DFT results

| crystal | space group | case | method | remark | result |
|---|---|---|---|---|---|
| Bi1 Li1 O2 | P4/nmm | - | HSE06+D3 | - | theoretical min. direct gap 1.65 eV; crystallographic density D_x 7.75 g/cc; formation energy with respect to competing phases 64 meV atom⁻¹ |
| Ge1 La1 Ni1 | P4/nmm | - | DFT (r2SCAN) | - | formation energy -0.7 eV per atom |
| ScNi2Ga | Fm-3m | (110) surface, no spin | DFT (r2SCAN) | - | surface energy per unit area 1.5 J m-2 |
| Ca2 Sb1 | I4/mmm | - | DFT-PBE | - | theoretical bandgap energy 0.0 eV |
| HO-Si(O)(O)-S-Si-SH dimer model with +0.5% imposed strain | - | - | VASP (PBE, initial state) | - | O 1s XPS peak shift -0.75 eV; ΔE_B(Si 2p) of the right atom 0.94 eV |
| As2 Ni1 Th1 | P4/nmm | - | DFT (r2SCAN) | the magnetic order is undecided | net magnetization 0.1 μ_B/atom |
| SnS, doped with 10^20.4 cm⁻³ Tl, grown at 300 °C with anion share 1 | - | - | VASP (PBEsol with hybrid band edges) | in holes, at the solubility limit | log10 doping limit (cm⁻³) 19.97 |
| Cu4 K1 Se3 | P4/mmm | - | DFT-PBE | - | formation energy -0.4 eV per atom |